| Crystal | Case | Theory | Remark | Final-state energy on the reaction path, measured from the unreacted neutral dangling bond and isolated NH3 [eV] |
|---|---|---|---|---|
| Ga dangling bond back-bonded to three N atoms near the HfO2/GaN(0001) interface | 0.7 Å into the GaN from interface 1, the Ga face, (0001), of GaN against HfO2, total charge 0, reaction: Ga• + NH3 → Ga-NH2 + H | RPBE | one path at one site in one model; the released atom ends up bonded, not free; the products have a lower arrangement; the end differs between HSE06 and r2SCAN; not checked against measurements | 1.81 |